formula	space group	system	theory	remark	electron effective mass [m_e]
In2NbVO8	P2	-	r²SCAN	-	2.32
Ge₄S₂SeTe	Cm, no. 8	-	LDA (VWN)	doubtful: the gap is so narrow that the bands may be inverted	0.13
AlCrS₃	Cmc2₁, no. 36	-	rVV10	-	1.04
AuBiW2O8	I-4	-	LDA	-	0.98
KLaSn2O6	Imm2	-	PBEsol	-	0.41
GaKGe	P6₃/mmc, no. 194	-	rSCAN	-	0.34
CdCa₂SO₆	R3̄, no. 148	-	r²SCAN	-	0.48
Ti₂MgSrO₆	Fm3̄m, no. 225	-	r²SCAN	-	0.61
TaCs₂SCl₅	I4mm, no. 107	-	PBEsol	-	1.69
Rb2MgI3Cl	Immm	-	r²SCAN	-	0.44
SrCaGe	F-43m	-	OFR2	-	0.49
silver zinc iodide	P4̄2m, no. 111	-	TM	-	0.25
Ga4AsPSb2	I-4	-	PBEsol	-	0.03
ordered Zn₀.₅Hg₀.₅S	Pmn2₁, no. 31	-	r2SCAN+D3(BJ)-ATM	-	0.15
GaAl₂Au₃Se₆	C2/m, no. 12	-	PBEsol	-	0.13
Ca₄AsPF₂	Pmm2, no. 25	-	r²SCAN	-	0.33
ordered AlP₀.₆As₀.₄	Cm, no. 8	-	r²SCAN	doubtful	0.32
AlInScN₃	P3m1, no. 156	-	TPSS	-	0.53
SrSiAs₂	I4̄2d, no. 122	-	PBEsol	-	0.37
ordered Sr₀.₇₅Ca₀.₂₅Cl₂	Pm3̄m, no. 221	-	mBEEF	-	0.61
ZrGe₂S₅Te	Cm, no. 8	-	LDA	doubtful	0.38
FeLiF₆	R3̄, no. 148	-	PBEsol	doubtful	4.55
ordered Cs₂S₀.₅Se₀.₅	P4/mmm, no. 123	-	HSE06	-	0.34
BT2	Pmmn, no. 59	-	AM05+U	doubtful	1.48
dimagnesium iron hexahydride	Fm3̄m, no. 225	5 GPa	LDA	-	0.85
VBrCl	P3m1, no. 156	-	rVV10	not the ground state; doubtful	1.23
HgLaPO	P4/nmm, no. 129	-	r2SCAN+rVV10	-	0.24
AuLi₂Cl	Fm3̄m, no. 225	-	PBEsol	-	0.19
SrTlBr₃	R3c, no. 161	-	LDA	-	1.44
Zn₃HgMg₂Te₆	P3m1, no. 156	-	PBEsol	-	0.07
HgPb₄Se₃Te₂	R3m, no. 160	-	PBEsol	doubtful	0.17
SnCsCl₂Br	Cm, no. 8	-	PBEsol+D3	-	0.16